Within a mean-field microkinetic model on rev-vdW-DF2 (worse than guessing on published processes), thermal AB-cycle ALD of TiN (A = Ti(C6H6)2, B = (CH3)3CNH2) on N/Ti-terminated TiN(100) (doses: 10 Pa for 2 s then 100 Pa for 10 s, with 5 s purges) (remark: this model missed its lab check; the model lacks some of a nitride's states, so a lack of growth may be false; growth from the precursor alone may be false; the model has no sink for the precursor's carbon, so any that stays limits growth; no growth of TiN; that may be false, as this functional puts deposition too far uphill; the lack of growth may be false, as a ligand can't leave in the model) is found to have a net N growth per cycle (100 °C) of 0.00 atoms/nm² and a net Ti growth per cycle (100 °C) of 0.00 atoms/nm².
The band of the umbrella of CH3 bonded to N (one mode per cell) at the reacting site after the step N-Hf(NH2)(NEtMe)2* + NH3 → N-Hf(NH2)2(NEtMe)* + HNEtMe (earlier: Hf(NEtMe)4 binds at N-H and loses NEtMe as HNEtMe, then NH3 replaces the grafted group's NEtMe with NH2, releasing HNEtMe) on β-Si3N4(0001) with 6.0 NH2 and 6.0 NH per nm² (1.5 nm² cell) was studied in rev-vdW-DF2 (remark: such values missed their lab check in r2SCAN+rVV10; the product may have lower forms), where its harmonic wavenumber equals 1398 cm-1.
Within r2SCAN with HSE06 band edges, interstitial Pd in InAl3P4 (space group P-43m) (an ordered alloy) (remark: a lower state may be missing; a further charge may be stable) is found to have a highest stable charge of 1 e and a lowest stable charge of 0.00 e.
A Ga atom (bonded to 4 O; 3.82 Å from the defect) at interstitial H (charge -1; as H on metal; nearest metals Zn at 1.6 Å, Zn at 1.8 Å, Zn at 2.6 Å, Ga at 2.9 Å and Ga at 3.4 Å) in non-crystalline In–Ga–Zn oxide with [In]:[Ga]:[Zn] = 1:3:6 was studied in DFT (r2SCAN) (remark: such values missed their lab check; a learned potential made the glass; usually not the lowest form at this charge; includes a lasting rearrangement of the glass), where its quadrupole coupling C_Q of ⁷¹Ga equals -21.4 MHz and its field-gradient asymmetry η equals 0.64.
A random distribution of Co on the Ni sublattice of orthorhombic nickel monosilicide (NiSi) (space group Pnma) (12.0 defects per 100 lattice sites, i.e. 24% of the Ni sublattice) was studied in DFT (PBEsol), where its density equals 6.16 g/cm³ and its volume change from the perfect crystal with as many sites (uncertain by 0.5 points or more) equals -1.1 %.
Within DFT (r2SCAN), an O atom (bonded to 3 Ga; 3.28 Å from the defect) at interstitial H (charge -1; as a hydroxyl; nearest metals Ga at 2.2 Å, Ga at 2.3 Å, In at 2.7 Å, Ga at 3.3 Å and Ga at 3.6 Å) in amorphous indium-gallium oxide (1:5 In:Ga) (remark: not checked against measurements; a learned potential made the glass; the structure isn't a minimum in HSE06; it may ionize in a larger cell; metals trap two of the electrons, and in HSE06 such forms are almost never as stable as charge +1; without the cell's charged background, about 0.2 eV higher per unit of positive charge; with the core hole its sign may differ) is found to have an initial-state O 1s binding-energy shift (relative to its element's mean in the defect-free film) of 0.15 eV and an initial-state O 1s binding-energy shift (relative to the same atom without the defect) of 0.16 eV.
A Se dopant on an O site in bixbyite indium sesquioxide (overall spin moment 0 μB when the defect charge is +4, 1 μB when it is +3) was studied in HISS (remark: it has rearranged away from the named sites; one charge is never the lowest (negative U); such values missed their lab check), where its relaxation energy (charge +4, from the geometry of charge +3) equals 2.42 eV, its Huang Rhys factor (charge +4, from the geometry of charge +3) equals 66, its effective phonon energy (charge +4, along the +4/+3 configuration coordinate) equals 35 meV and its effective phonon energy (charge +3, along the +4/+3 configuration coordinate) equals 22 meV.
An In atom (bonded to 6 O; to 5 O without the defect; 3.56 Å from the defect) at an O vacancy holding one H (charge +1; as H on metal; the missing O was bonded to 3 In and 1 Zn; nearest metals In at 2.0 Å, In at 2.3 Å, Zn at 2.6 Å, In at 2.7 Å and In at 3.6 Å) in amorphous indium-zinc oxide (1:3 In:Zn) was studied in LAK on r2SCAN geometries (remark: such values missed their lab check, which had only other elements; a learned potential made the glass), where its quadrupole coupling C_Q of ¹¹⁵In equals -217 MHz.
Within DFT (PBEsol), the band of the bend of OH bonded to Si (mixed with the Si-O stretch of OH bonded to Si; the lower in wavenumber of 2 such; one mode per cell) at the reacting site after the step O-H* + SiMe3(OMe) → O-SiMe2(OMe)* + CH4 on α-cristobalite SiO2(101) with a single-silanol density of 4.9 nm⁻² (simulation cell of 1.6 nm²) (remark: not checked against measurements; the product may have lower forms; rough, from few k-points) is found to have an infrared intensity (per cell, summed over both in-plane directions) of 7.3 km/mol.
The Al–C complex (Al_Zr–C_O) in baddeleyite (zirconium oxide) (charge +1, at a 3-fold site of O, C1 symmetry, local vibrational mode: the only one, an asymmetric O-C-Al stretch) was studied in RPBE at r2SCAN's lattice (remark: its lab check passed, but had no case like this), where its harmonic wavenumber equals 969 cm-1.
B substituting for Si at the coincidence interface of Si-terminated NiSi2(111) with O-terminated α-quartz SiO2(0001) (substituting for Si 0.7 Å from the interface plane, one solute atom per 0.88 nm², matched at 7:4 surface cells, rotated by 19.1°, SiO2 strained by 2.4% and 2.4%) was studied in DFT (r2SCAN) (remark: not checked against measurements; an idealized interface, with no sites tried inside the SiO2; the partner has distorted), where its segregation energy from a substitutional site in bulk NiSi2 (negative if bound) equals -1.05 eV.
polar Pca2₁ Hf0.5Zr0.5O2 with cation-site fractions of 6.25% La and 3.12% W (zero stress, single Zr15Hf14La2WO64 SQS, single domain, axis 1 ∥ long axis, axis 3 ∥ P (fluorite reference)) was studied in r2SCAN+rVV10 (remark: not checked against measurements), where its elastic constant C44 equals 87 GPa, its elastic constant C55 equals 81 GPa and its elastic constant C66 equals 117 GPa.
The Be–Ca complex (Be_Ga–Ca_Ga) in β-gallia (charge -1, spin 1/2, on the Ga site with 4 O at a mean 1.84 Å and the Ga site with 6 O at a mean 2.00 Å, about C1 symmetry, nucleus: Ca with 6 O at 2.15 to 2.35 Å, part of the defect, 2.33 Å from the atom with the most spin) was studied in hybrid DFT (HSE06) (remark: the isotropic part lacks core polarization), where its isotropic ⁴³Ca hyperfine coupling a equals 2.22 MHz and its axial ⁴³Ca hyperfine coupling b (A∥ = a + 2b) equals -0.34 MHz.
a single S adatom on Zr(0001) was studied in DFT (PBEsol), where its distance to the nearest Zr atom (at its lowest site) equals 2.49 Å, its height above the clean surface's outermost atom (at its lowest site) equals 1.53 Å, its magnitude of its Hirshfeld spin moment (at its lowest site) equals 0.00 μB and its energy in the hcp hollow less that in the fcc hollow equals 0.049 eV.
The S–C complex (S_C–C_i) in 4H-silicon carbide (space group P6_3mc) (cubic-like C lattice site (k), N↑ − N↓ = 1 at charge +3 and 0 at charge +2 (moments in μB), local-minimum but not lowest-energy structure at charge +2) was studied in DD-r2SCAN (remark: the pair isn't bound at some charges; such values missed their lab check), where its emission width at 0 K (electron capture at charge +3) equals 0.28 eV.
Within r2SCAN+rVV10, (0001)-oriented wurtzite GaN between shorted (110)-oriented niobium electrodes (8 cation planes thick, bcc Nb strained to fit the film, single domain, planes counted from the interface that the polarization points away from) (remark: not checked against measurements; an electrode reconstructed; an interface reacted) is found to have a mean cation Bader charge in cation plane 7 of 1.38 e and a mean cation Bader charge in cation plane 8 of 0.20 e.
Within rev-vdW-DF2//r2SCAN+rVV10, the reaction Ga(C2H5)3(g) → Ga(C2H5)2* + C2H5* (dissociative adsorption; Ga(C2H5)2 goes to the Sb atom and C2H5 to the In atom) at two bonded surface atoms (bare In and bare Sb) on InSb(110) clean surface (surface supercell of 1.80 nm²) (remark: not checked against measurements) is found to have an adsorption energy before reaction (negative if bound) of -0.71 eV and a reaction energy (from the separated reactants to the product) of -0.86 eV.
The F–H complex (F_O–H_i) in tetragonal zirconium orthosilicate (ZrSiO4) (space group I4_1/amd) (charge -1, spin 1/2, about C1 symmetry, nucleus: O with 1 Si at 1.65 Å and 2 Zr at 2.17 to 2.25 Å, 4.49 Å from the atom with the most spin) was studied in hybrid DFT (HSE06) (remark: the sign means little, as η is near 1), where its quadrupole coupling eQVzz/h of ¹⁷O equals 3.20 MHz and its field-gradient asymmetry η equals 0.99.
the reaction Co(tmeda)* + O* → Co(CH3N(CH3)CH2CHN(CH3)CH3)* + OH* on Co(0001) (tmeda: tetramethylethylenediamine) was studied in optB88-vdW//rev-vdW-DF2 (remark: this method puts whole depositions too far uphill), where its reaction energy (each species adsorbed separately) equals 0.79 eV.
The reaction O(surface) + 1/2 S2(g) → S(surface) + 1/2 O2(g) on initially bare amorphous Al2O3, after replacing 14.4 O per nm² by S (1.11 nm² cell) was studied in RPBE//r2SCAN+rVV10 (remark: not checked against measurements; a rebuilt layer, which a real surface needn't reach; one patch of a glass that a learned potential made; the slab may be too thin), where its mean reaction energy (from zero up to this coverage) equals 2.31 eV.
the NiSi2(111) surface reaction CH3* → CH2* + H* (Si-terminated slab, 15.6 at./nm² of preadsorbed Si) (A = 1.15 nm²) was studied in r2SCAN+rVV10//rev-vdW-DF2 (remark: the same calculation in rev-vdW-DF2 missed its lab check on clean surfaces' barriers; the barrier may be too high, as the path starts above the reactants' lowest state; the surface itself rearranges), where its energy of the transition state less that on the clean surface, both relative to the gas equals 0.43 eV.
Be on Ga's site next to S on N's site in wurtzite GaN (space group P63mc) (charge 0, Cs symmetry, local vibrational mode: the 3rd highest of 5, mostly of atoms other than the defect's Be, in a phonon gap) was studied in DFT (r2SCAN) (remark: its lab check passed, but had no case like this), where its harmonic wavenumber equals 408 cm-1 and its harmonic wavenumber (³⁴S in place of ³²S at an S 2.14 Å from the defect's Be) equals 400 cm-1.
atomic O adsorbed on Ru/Si-terminated CsCl-type RuSi(110) precovered with 6.2 CO per nm² (A = 0.97 nm²) was studied in r2SCAN+rVV10//rev-vdW-DF2 (remark: the same calculation in rev-vdW-DF2 missed its lab check on clean surfaces), where its formation energy (against H2O(g) and H2(g)) equals -0.49 eV and its change in adsorption energy from the clean surface (positive if weaker) equals -0.18 eV.
GaN (wurtzite), Mg content 6.25% and Mo content 2.08% of cation sites (no applied stress, one quasirandom Ga44Mg3MoN48 supercell, lowest-energy route found for polarity inversion of 48 f.u., path unconstrained) was studied in DFT (PBEsol) (remark: not checked against measurements), where its switching barrier equals 100.4 meV per formula unit.